[r²SCAN+rVV10] Ag2InGaTe4 (I-4), (101) surface: surface energy = 0.42 J/m2